- monoclinic Ga₂O₃, defect pair of a vacant oxygen site and substitutional zirconium on the gallium site, with the Ga site 6-coordinated by O (⟨d⟩ = 2.00 Å) and the O site 3-coordinated by Ga (⟨d⟩ = 1.87 Å), net spin moment 1 μ_B at q = +2, 0 μ_B at q = +1, q = +2 metastable: r2SCAN (remark: one charge is never the lowest (negative U); the pair isn't bound at some charges; from an extrapolated curve; such barriers missed their lab check, and real ones can be far lower) activation barrier for capture of an electron at charge +2, Marcus model 0.24 eV
- 2H-AlN, defect pair of a vacant aluminum site and substitutional magnesium on the aluminum site, total magnetization (μB): 2 for q = -2, 1 for q = -3: r2SCAN (remark: the pair isn't bound at some charges; such barriers missed their lab check, and real ones can be far lower) activation barrier for capture of an electron at charge -2, Marcus model 1.67 eV
- ordered Hf₀.₅Zr₀.₅O₂ [Pc], substitutional titanium on the hafnium site, total magnetization (μB): 0 for q = 0, 1 for q = -1: r2SCAN (remark: such barriers missed their lab check, and real ones can be far lower) activation barrier for capture of an electron at charge 0, Marcus model 0.02 eV
- 4H-CSi [P6₃mc], defect pair of a hydrogen interstitial and substitutional phosphorus on the carbon site, C(h) site, total magnetization 0 μ_B (q = +2) and 1 μ_B (q = +1), metastable structure at q = +2: HISS (remark: one charge is never the lowest (negative U); the pair isn't bound at some charges; the carrier changes its orbital on the way; one vibration describes it poorly; from an extrapolated curve; such barriers missed their lab check, and real ones can be far lower) activation barrier for capture of an electron at charge +2, Marcus model 0.12 eV, non-radiative hole-capture barrier by Marcus theory, starting from charge state +1 0.04 eV
- hexagonal La2O3 [P-3m1], Sn on La's site, net spin 1 μB at charge -2 and 0 μB at charge -3: r2SCAN (remark: one charge is never the lowest (negative U); the same atoms are lower as another defect; the host also self-traps holes; such barriers missed their lab check, and real ones can be far lower) non-radiative hole-capture barrier by Marcus theory, starting from charge state -3 2.06 eV
- beta-N₄Si₃, defect pair of a silicon-on-nitrogen antisite and substitutional aluminum on the silicon site, 3-fold Si-coordinated N site, mean distance 1.73 Å, total magnetic moment 0 μB for q = +2 and 1 μB for q = +1: r2SCAN (remark: it has rearranged away from the named sites; one charge is never the lowest (negative U); such barriers missed their lab check, and real ones can be far lower) activation barrier for capture of an electron at charge +2, Marcus model 0.85 eV, classical barrier to hole trapping by the defect in charge state +1, from configuration-coordinate curves 0.04 eV, non-radiative hole-capture barrier by Marcus theory, starting from charge state +1 0.02 eV
- monoclinic O₂Zr [P2₁/c], substitutional arsenic on the zirconium site, total magnetization (μB): 0 for q = +1, 1 for q = 0: r2SCAN (remark: one charge is never the lowest (negative U); the carrier changes its orbital on the way; such barriers missed their lab check, and real ones can be far lower) activation barrier for capture of an electron at charge +1, Marcus model 0.01 eV
- alpha-quartz O₂Si, defect pair of substitutional germanium on the silicon site and substitutional carbon on the silicon site, total magnetization (μB): 1 for q = +1, 0 for q = 0: HISS (remark: other motions may carry the capture; one vibration describes it poorly; the carrier changes its orbital on the way; from an extrapolated curve; such barriers missed their lab check, and real ones can be far lower) activation barrier for capture of an electron at charge +1, Marcus model 1.85 eV